First-principles data

Calculations on an O atom (bonded to 1 In and 3 Zn; 2.92 Å from the defect) at an O vacancy holding two H (charge 0; as two H on metals; the missing O was bonded to 2 In and 2 Zn; nearest metals In at 2.0 Å, Zn at 2.1 Å, Zn at 2.2 Å, In at 2.9 Å and Ga at 3.1 Å) in In-Ga-Zn oxide (amorphous, 1:1:4 metal atomic ratio) with r²SCAN (remark: not checked against measurements; a learned potential made the glass; with the core hole its sign may differ) yield an initial-state O 1s binding-energy shift (relative to its element's mean in the defect-free film) of -0.14 eV and an initial-state O 1s binding-energy shift (relative to the same atom without the defect) of 0.18 eV.